fourth transition state in the aqueous cleavage of the Si-N bond of Si(NH2)3-NH2 (a cluster model of silicon nitride) by HF with acetic acid, 3 further explicit waters, etchant at 1 mol/L, its parts already together, associative path; at this point: H transfer; ωB97M-V/SMD//B3LYP-D4; WBI(Si–N_leaving) 0.45; q_IAO(central Si) 1.76 e; IAO partial charge of the leaving nitrogen atom -0.76 e
fifth intermediate in the aqueous cleavage of the Si-N bond of Si(NHSiH3)2F-NHSiH3 (a cluster model of silicon nitride) by HF with HCl, 3 further explicit waters, etchant at 1 mol/L, its parts already together, associative path; at this point: adduct; ωB97M-V/SMD//B3LYP-D4; WBI(Si–N_leaving) 0.46; q_IAO(central Si) 1.83 e; IAO partial charge of the leaving nitrogen atom -0.92 e; WBI(Si–O, new bond) 0.61
third intermediate in the aqueous cleavage of the Si-N bond of Si(NH2)3-NHSiF3 (a cluster model of silicon nitride) by H3PO4, 3 further explicit waters, etchant at 1 mol/L, associative path; at this point: adduct; ωB97M-V/SMD//B3LYP-D4; WBI(Si–N_leaving) 0.38; q_IAO(central Si) 1.73 e; IAO partial charge of the leaving nitrogen atom -0.99 e; WBI(Si–O, new bond) 0.63
second transition state in the aqueous cleavage of the Si-N bond of SiH3-NHSiH3 (a cluster model of hydrogen-rich nitride or polysilazane) by F⁻, 3 further explicit waters, etchant at 1 mol/L, associative path; at this point: H transfer; ωB97M-V/SMD//B3LYP-D4; WBI(Si–N_leaving) 0.47; q_IAO(central Si) 0.99 e; IAO partial charge of the leaving nitrogen atom -1.04 e
the first transition state in the aqueous cleavage of the Si-N bond of Si(OH)2F-NHSiH3 (a cluster model of silicon nitride) by HF with H3O⁺, 3 further explicit waters, etchant at 1 mol/L, its parts already together, associative path; at this point: Si-F forms and H transfer; ωB97M-V/SMD//B3LYP-D4; WBI(Si–N_leaving) 0.56; q_IAO(central Si) 1.96 e; IAO partial charge of the leaving nitrogen atom -0.97 e; Wiberg bond index (WBI) for the incipient Si–F bond 0.16
the second intermediate in the aqueous cleavage of the Si-N bond of Si(NH2)2F-NHSiH3 (a cluster model of silicon nitride) by HF, 2 further explicit waters, etchant at 1 mol/L, associative path; at this point: adduct; ωB97M-V/SMD//B3LYP-D4; WBI(Si–N_leaving) 0.64; q_IAO(central Si) 1.85 e; IAO partial charge of the leaving nitrogen atom -1.20 e; WBI(Si–O, new bond) 0.58
the first transition state in the aqueous cleavage of the Si-N bond of Si(NH2)2(OH)-NHSiH3 (a cluster model of silicon nitride) by water (helped by NH3), 3 further explicit waters, etchant at 1 mol/L, associative path; at this point: Si-O forms and H transfer; ωB97M-V/SMD//B3LYP-D4; WBI(Si–N_leaving) 0.73; q_IAO(central Si) 1.74 e; IAO partial charge of the leaving nitrogen atom -1.18 e; Wiberg bond index (WBI) for the incipient Si–O bond 0.33
transition state 1 of the aqueous Si(NH2)3-NHSi(OH)3 + HF reaction (Si-N cleavage, silicon nitride cluster model), 3 further explicit waters, etchant at 1 mol/L, associative path; at this point: Si-F forms; ωB97M-V/SMD//B3LYP-D4; WBI(Si–N_leaving) 0.76; q_IAO(central Si) 1.76 e; IAO partial charge of the leaving nitrogen atom -1.22 e; Wiberg bond index (WBI) for the incipient Si–F bond 0.12
third transition state for Si–N bond breaking in silicon nitride wet etching by aqueous HF (cluster model Si(NHSiH3)2(NH2)-NHSiH3), 3 further explicit waters, etchant at 1 mol/L, associative path; at this point: Si-N breaks; ωB97M-V/SMD//B3LYP-D4; WBI(Si–N_leaving) 0.17; q_IAO(central Si) 1.80 e; IAO partial charge of the leaving nitrogen atom -0.98 e
first intermediate in the aqueous cleavage of the Si-N bond of Si(NH2)2(OH)-N(SiH3)2 (a cluster model of silicon nitride) by acid hydrolysis with H3O⁺, 3 further explicit waters, etchant at 1 mol/L, associative path; at this point: adduct; ωB97M-V/SMD//B3LYP-D4; WBI(Si–N_leaving) 0.69; q_IAO(central Si) 1.76 e; IAO partial charge of the leaving nitrogen atom -1.34 e
TS3 of the aqueous SiF3-N(SiH3)2 + H2O reaction assisted by H2SO4 (Si–N cleavage, cluster model of SiN_x), 3 further explicit waters, etchant at 1 mol/L, its parts already together, associative path; at this point: Si-O forms; ωB97M-V/SMD//B3LYP-D4; WBI(Si–N_leaving) 0.46; q_IAO(central Si) 1.99 e; IAO partial charge of the leaving nitrogen atom -1.09 e; Wiberg bond index (WBI) for the incipient Si–O bond 0.05
fourth intermediate in the aqueous cleavage of the Si-N bond of SiF3-N(SiH3)2 (a cluster model of silicon nitride) by H2SO4, 3 further explicit waters, etchant at 1 mol/L, its parts already together, associative path; at this point: adduct; ωB97M-V/SMD//B3LYP-D4; WBI(Si–N_leaving) 0.43; q_IAO(central Si) 1.92 e; IAO partial charge of the leaving nitrogen atom -1.09 e
the fourth intermediate in the aqueous cleavage of the Si-N bond of Si(NH2)(OH)2-NH2 (a cluster model of silicon nitride) by HF with H3O⁺, 3 further explicit waters, etchant at 1 mol/L, its parts already together, associative path; at this point: adduct; ωB97M-V/SMD//B3LYP-D4; WBI(Si–N_leaving) 0.46; q_IAO(central Si) 1.90 e; IAO partial charge of the leaving nitrogen atom -0.76 e; WBI(Si–F, new bond) 0.58
second transition state in the aqueous cleavage of the Si-N bond of Si(OH)3-NHSiH3 (a cluster model of silicon nitride) by F⁻, 1 further explicit water, etchant at 1 mol/L, associative path; at this point: H transfer; ωB97M-V/SMD//B3LYP-D4; WBI(Si–N_leaving) 0.47; q_IAO(central Si) 1.88 e; IAO partial charge of the leaving nitrogen atom -1.04 e
the third transition state in the aqueous cleavage of the Si-N bond of Si(CH3)(NH2)2-NHSiH3 (a cluster model of SiCN) by F⁻, 3 further explicit waters, etchant at 1 mol/L, associative path; at this point: Si-N breaks; ωB97M-V/SMD//B3LYP-D4; WBI(Si–N_leaving) 0.18; q_IAO(central Si) 1.75 e; IAO partial charge of the leaving nitrogen atom -1.00 e
second transition structure in the reaction where the H2PO4⁻ anion cleaves the Si–N bond of Si(NH2)2(OH)–NHSiH3 (a molecular model of silicon nitride) in water, 3 further explicit waters, etchant at 1 mol/L, associative path; at this point: H transfer; ωB97M-V/SMD//B3LYP-D4; WBI(Si–N_leaving) 0.54; q_IAO(central Si) 1.77 e; IAO partial charge of the leaving nitrogen atom -1.08 e